formula; system; theory; remark; κ_Eckart (highest TS, 100 °C); κ_Eckart (highest TS, 200 °C); κ_Eckart (highest TS, 300 °C); κ_Eckart (highest TS, 400 °C)
gas-phase ligand exchange Pt(MeCp)(CH3)3 + Si2H6 → PtH(MeCp)(CH3)2 + CH3SiH2SiH3; -; ωB97M-V//ωB97X-D3(BJ); -; 1; 1; 1; 1
gas-phase reaction HfI4 + Si(OH)(OSiH3)3 → Hf(OH)I3 + SiI(OSiH3)3; "second reactant: a molecular model of a lone silanol; surface modeled: silica"; ωB97M-V//ωB97X-D3(BJ); another of the model's groups binds in the highest saddle, which may lie too low; 1; 1; 1; 1
vapor-phase SiH2 insertion into a bond of SiCl(CH3)3 producing CH3Si(CH3)2SiH2Cl; -; ωB97M-V//ωB97X-D3(BJ); -; 1; 1; 1; 1
protonolysis reaction IrF6(g) + HCOOH(g) → Ir(HCOO)F5(g) + HF(g); -; ωB97M-V//ωB97X-D3(BJ); -; 1; 1; 1; 1
the gas-phase ligand exchange MoCl5 + Si2H6 → MoHCl4 + SiH3SiH2Cl; -; ωB97M-V//ωB97X-D3(BJ); -; 1; 1; 1; 1
abstraction SiBr4(g) + SiCl3(g) → SiBr3(g) + SiBrCl3(g); -; ωB97M-V//ωB97X-D3(BJ); -; 1; 1; 1; 1
gas-phase ligand-exchange reaction TiI4 + BCl3 → TiClI3 + BCl2I; -; ωB97M-V//ωB97X-D3(BJ); -; 1; 1; 1; 1
gas-phase abstraction Ru(cymene)(chd) + OH → Ru(cyclo[C(CH(CH3)2)CHCHC(CH2)CHCH])(chd) + H2O; chd: 1,3-cyclohexadiene, cymene: p-cymene; ωB97M-V//ωB97X-D3(BJ); -; 1; 1; 1; 1